formula	space group	case	theory	remark	result
BaSr2O3	Immm	(100)-oriented surface, slab thickness = 9.2 Å	r2SCAN+D4	-	computed minimum direct band gap 1.974 eV
LaCdInGaAl4	P4mm	-	HSE06	doubtful: it includes the strain energy of another functional's geometry	formation energy from the elements -0.18 eV/atom
Zr3C2	R-3m	neutral hydrogen at an interstitial site (H_i), 35-atom simulation cell	PBEsol	-	average DOS within approximately ±0.4 eV of the Fermi level 0.521 states/eV per atom
Co5NiAl6	P2/m	(100)-oriented surface, slab thickness = 18.0 Å	HSE06	-	average DOS within approximately ±0.2 eV of the Fermi level 0.256 states/eV per atom
Cu5Au3In	Imm2	-	LDA	doubtful: it includes the strain energy of another functional's geometry	formation energy from the elements 0.00 eV/atom
ReOF2	-	neutral rhenium vacancy defect (Vac_Re) in a sheet, 32-atom supercell, elemental reference states	PBEsol	-	E_f 2.61 eV
BaAg4As2	P42/mnm	-	HSE06	-	computed VBM–CBM gap 0.00 eV
RuPt3	P4/mmm	(110)-oriented surface, slab thickness = 9.7 Å	MS-B86bl	doubtful: it includes the strain energy of another functional's geometry	surface energy per unit area 2.46 J m-2
Sc3Zn2In	P4/mmm	Mg substituting for In, 25% Mg	r2SCAN+D3(BJ)	-	average DOS within approximately ±0.4 eV of the Fermi level 0.686 states/eV per atom
Ti4CuSi4	C2/m	-	MACE-MPA-0 (machine-learned potential)	without LO-TO splitting	highest phonon wavenumber at q = 0 (without LO–TO splitting) 421 1/cm
Si5C2Sn3	Cm	neutral Si vacancy (next to 3 C), 30-atom cell	HSE06	-	average DOS within approximately ±0.4 eV of the Fermi level 0.164 states/eV per atom
KNa2VO4	I-42m	(100)-oriented surface, slab thickness = 5.7 Å	PBEsol	-	computed VBM–CBM gap 3.65 eV
NaCl-type PuSb	-	(001)-oriented surface, slab thickness = 15.3 Å	PBEsol	-	net magnetic moment μ 2.51 μ_B/atom
Sc5Co2	C2/c	(110)-oriented surface, slab thickness = 10.8 Å	HSE06	-	work function φ 3.12 eV
Sc5SiSe4	-	(100)-oriented film, ~9 Å thick ({310} of the parent cubic lattice)	HSE06	doubtful	work function φ 2.99 eV
Hf5IrGa2	Fmmm	neutral hafnium vacancy defect (Vac_Hf) (6-fold site), 32-atom supercell, elemental reference states	SOGGA	doubtful: it includes the strain energy of another functional's geometry	E_f 3.07 eV
SiP	-	arsenic dopant on a silicon site (As_Si) in a sheet, 1 in every 32 substituted	LDA	-	computed widest band gap in the vicinity of the Fermi level 1.089 eV; computed HOMO-LUMO energy gap ΔE_HL 0.000 eV
BaSi4O9	P-6c2	ruthenium dopant on a silicon site (Ru_Si) (4-fold site), 1 in every 8 substituted	HSE06	-	computed widest band gap in the vicinity of the Fermi level 3.174 eV; computed HOMO-LUMO energy gap ΔE_HL 3.174 eV
Ni2AgCuAl6	P3m1	neutral aluminum on the nickel site (Al_Ni) (site 1 of 2), 40-atom supercell, elemental reference states	HSE06	doubtful: it includes the strain energy of another functional's geometry	E_f 2.78 eV
SrCa5V4O14	Amm2	-	PBEsol	-	formation energy from the elements -2.86 eV/atom
Ni10SnSiSe4	Cmmm	-	r2SCAN+rVV10	-	atomic volume 14.6 Å3/atom
ZrTiSe2S2	P2/m	-	r2SCAN+rVV10	doubtful: it includes the strain energy of another functional's geometry	formation energy from the elements -1.56 eV/atom
Sr2Mg2GaSn	P21/m	-	r2SCAN+rVV10	-	formation energy from the elements -0.53 eV/atom
Pd2Sn	Pnma	(010) surface, 8.7 Å film	r2SCAN	-	average nearest-neighbor distance 2.681 Å; film thickness measured between the outermost atomic centers 6.804 Å; minimum interatomic distance 2.657 Å